r²SCAN+rVV10 predicts that hexagonal TaSi<sub>2</sub> has a net magnetic moment μ of 0.0 μB per atom.